Computed values

Calculations on the etch step (*Si)(*SiH)2Si• + CH3Cl(g) → (*Si)(*SiH)2SiCl + CH3(g) (the dangling bond taking Cl from CH3Cl) on Si(110), with one H on each top Si atom (1.25 nm² cell) with transition-state theory on r²SCAN+rVV10 (remark: this method missed its lab check on barriers; semilocal DFT tends to lower or remove radicals' barriers) yield a log10 of the reaction rate per free site in s⁻¹ from the gas phase at 1 Torr and 25 °C of 2.2, a log10 of the reaction rate per free site in s⁻¹ from the gas phase at 1 Torr and 250 °C of 2.6, a log10 of the reaction rate per free site in s⁻¹ from the gas phase at 1 Torr and 600 °C of 3.1, a base-10 logarithm of the first-order rate constant in s⁻¹ for reaction of the adsorbed reactant at 25 °C of 9.0 and a base-10 logarithm of the first-order rate constant in s⁻¹ for reaction of the adsorbed reactant at 250 °C of 10.4. Calculations on the reaction Co(CO)3(NO) → Co(CO)2(NO)* + CO (neutral ligand's displacement) on hydroxylated (101) surface of α-cristobalite SiO2, 4.9 OH nm⁻², all single silanols (1.63 nm² cell) with transition-state theory on rev-vdW-DF2//r²SCAN+rVV10 (remark: not checked against measurements) yield a log10 of the reaction rate per free site in s⁻¹ from the gas at 1 Torr and 100 °C of -11.8, a log10 of the reaction rate per free site in s⁻¹ from the gas at 1 Torr and 200 °C of -9.0, a log10 of the reaction rate per free site in s⁻¹ from the gas at 1 Torr and 300 °C of -7.1, a log10 of the reaction rate per free site in s⁻¹ from the gas at 1 Torr and 400 °C of -5.7, a log₁₀ of the first-order rate constant for reaction from the adsorbed state, in s⁻¹, at 100 °C of -4.2 and a log₁₀ of the first-order rate constant for reaction from the adsorbed state, in s⁻¹, at 200 °C of -0.5.